Within optB88-vdW//rev-vdW-DF2, AlH2(CH3CH(CH3)O) adsorption on Al-terminated Al3Ti(110) (remark: the same calculation in rev-vdW-DF2 missed its lab check) is found to have an adsorption energy (negative if bound) of -2.39 eV and a formation energy (against Al(s), CH4(g), H2O(g) and H2(g)) of -0.43 eV. Within HSE06-D3//r2SCAN+rVV10, SiMeCl3 adsorbed on α-cristobalite SiO2(101) with 2.4 OSiMe3 and 2.4 OH per nm² (not dissociated, surface concentration 0.61E14 cm-2) (remark: not checked against measurements; one of several forms of this termination) is found to have an adsorption energy (negative if bound) of -0.51 eV. TiCl4 adsorbed on hydroxylated m-HfO2(001), 7.6 bridging OH nm⁻² (not dissociated, surface concentration 0.95E14 cm-2) was studied in rev-vdW-DF2//r2SCAN+rVV10 (remark: not checked against measurements), where its adsorption energy (negative if bound) equals -1.72 eV. Within rev-vdW-DF2//r2SCAN+rVV10, N2 on bare, buckled-dimer Si0.5Ge0.5(100) with p(2×2) periodicity (not dissociated, surface concentration 0.82E14 cm-2) (remark: the same calculation in r2SCAN+rVV10 missed its lab check; one random arrangement of the alloy) is found to have an adsorption energy (negative if bound) of -0.17 eV.